hydroxylated (101) face of α-cristobalite SiO2 with 4.9 OH nm⁻² present as single silanols, gain peak (mostly the Si-O stretch of O bonded to Al and Si) in the infrared difference spectrum (after less before, reacting groups only, field normal to the surface, 20 cm-1 line width) of the step O-SiMe3* + AlMe3 → O-AlMe2* + SiMe4 (earlier: SiMe3(NMe2) binds at O-H and loses NMe2 as HNMe2), 1.6 nm² cell by r2SCAN+rVV10 (remark: not checked against measurements; the product may have lower forms) => gain in integrated IR intensity per cell, taken as that of one line of matching height 5.6 km/mol
adsorbate-free Mo(110), gain peak (mostly the symmetric C-H stretch of CH3 bonded to C) in the infrared difference spectrum (after less before, reacting groups only, field normal to the surface, 20 cm-1 line width) of the step ZnEt2 → ZnEt* + Et*, 1.1 nm² cell by r2SCAN+rVV10 (remark: not checked against measurements; the product may have lower forms) => gain in integrated IR intensity per cell, taken as that of one line of matching height 1.8 km/mol
otherwise H-saturated Si(110) surface, gain peak (mostly the Si-H stretch of SiH bonded to three Si) in the infrared difference spectrum (after less before, reacting groups only, field normal to the surface, 20 cm-1 line width) of the step PH3(g) → PH2* + H* (at two bonded surface atoms (bare Ge and bare Ge)), 1.3 nm² cell by r2SCAN+rVV10 (remark: not checked against measurements; the product may have lower forms) => gain in integrated IR intensity per cell, taken as that of one line of matching height 17 km/mol
amorphous InGaZnO4 with 6.9 OH/nm², gain peak (mostly the rock of CH3 bonded to C) in the infrared difference spectrum (after less before, reacting groups only, field normal to the surface, 20 cm-1 line width) of the step O-H* + Si(OEt)4 → O-Si(OEt)3* + EtOH, 1.2 nm² cell by r2SCAN+rVV10 (remark: not checked against measurements; one small patch, and a learned potential made the glass; the product may have lower forms) => gain in integrated IR intensity per cell, taken as that of one line of matching height 5.1 km/mol
adsorbate-free Ru(0001), gain peak (mostly the antisymmetric C-H stretch of CH3 bonded to C) in the infrared difference spectrum (after less before, reacting groups only, field normal to the surface, 20 cm-1 line width) of the step ZnEt* → Zn* + Et* (earlier: ZnEt2 dissociates at its bond to Et), 1.0 nm² cell by r2SCAN+rVV10 (remark: not checked against measurements; the product may have lower forms) => gain in integrated IR intensity per cell, taken as that of one line of matching height 4.8 km/mol
clean Si0.25Ge0.75(001)-2×1, gain peak (mostly the Si-H stretch of SiH3 bonded to Si) in the infrared difference spectrum (after less before, reacting groups only, field normal to the surface, 20 cm-1 line width) of the step Si2H6(g) → Si2H5* + H* (at the two atoms of one dimer (bare Si and bare Si)), 2.5 nm² cell by r2SCAN+rVV10 (remark: not checked against measurements; the product may have lower forms) => gain in integrated IR intensity per cell, taken as that of one line of matching height 48 km/mol
adsorbate-free Ge(100) with tilted dimers in a p(2×2) arrangement, gain peak (mostly the antisymmetric deformation of CH3 bonded to N; the lower in wavenumber of 2 such) in the infrared difference spectrum (after less before, reacting groups only, field normal to the surface, 20 cm-1 line width) of the step Hf(NMe2)4 → Hf(NMe2)3* + NMe2*, 1.3 nm² cell by r2SCAN+rVV10 (remark: not checked against measurements; the product may have lower forms) => gain in integrated IR intensity per cell, taken as that of one line of matching height 9.8 km/mol
HfO2(001) (monoclinic, hydroxylated, 7.6 bridging OH/nm²), gain peak (mostly the O-H stretch of hydrogen-bonded OH bonded to two Hf; the lower in wavenumber of 2 such) in the infrared difference spectrum (after less before, reacting groups only, field normal to the surface, 20 cm-1 line width) of the step O-H* + MoO2Cl2 → O-MoO2Cl* + HCl, 1.1 nm² cell by r2SCAN+rVV10 (remark: not checked against measurements; the product may have lower forms) => gain in integrated IR intensity per cell, taken as that of one line of matching height 2.7 km/mol